Crystal  Case  Method  Remark  Result
mono-H-terminated Si(100)-(2×1) (one H bonded to each dimer atom)  etch step (*Ge)2(*SiH)SiF + HF(g) → (*Ge)2SiF2 + *SiH2 (HF breaking the Si-Si dimer bond; Ge in place of two of the site's Si neighbours), 1.18 nm² supercell  r2SCAN+rVV10  not checked against measurements  initial-state adsorption energy E<sub>ads</sub> (negative values indicate binding) -0.37 eV; reaction energy referenced to the separated reactants -1.59 eV
amorphous SiO<sub>2</sub> (4.1 OH/nm²)  etch step (*O)3Si(OH) + HBr(g) → (*O)3SiBr + H2O(g) (HBr replacing OH), Si site with initial Si–O bond lengths of 1.59, 1.61, 1.64 and 1.65 Å, cell area 1.45 nm²  RPBE//r2SCAN+rVV10  not checked against measurements; one patch of a glass that a learned potential made; one site of one small amorphous model; the surface is metastable, as it has a lower form  initial-state adsorption energy E<sub>ads</sub> (negative values indicate binding) -0.12 eV; ΔE (separated reactants → separated products) 0.60 eV; E(adsorbed products) − E(separated reactants) 0.53 eV; desorption energy of the volatile product 0.06 eV